Simulation summary

[DFT-r2SCAN] monoclinic TiTa2Si2Ge4 (#5): density ρ = 9.088 g/cc, average nearest-neighbour interatomic distance = 2.624 Å, unit-cell parameter a = 4.867 Å, lattice parameter b = 8.470 Å, unit cell dimension c = 6.706 Å, β angle of the conventional unit cell = 90.11 °
[DFT-r2SCAN] monoclinic La4Fe4Si3Ge5 (#8): density ρ = 6.814 g/cc, average nearest-neighbour interatomic distance = 2.500 Å, unit-cell parameter a = 8.847 Å, lattice parameter b = 8.414 Å, unit cell dimension c = 8.372 Å, β angle of the conventional unit cell = 106.4 °